| compound | space group | theory | result |
|---|---|---|---|
| YCuS2 | P21/c | r2SCAN meta-GGA | nearest neighbours (Cu–S) 2.30 Å; nearest neighbours (Y–S) 2.76 Å |
| KAgPuCl5 | C2/c | r2SCAN+U | nearest neighbours (Ag–Cl) 2.56 Å; nearest neighbours (Pu–Cl) 2.71 Å; nearest neighbours (K–Cl) 3.12 Å |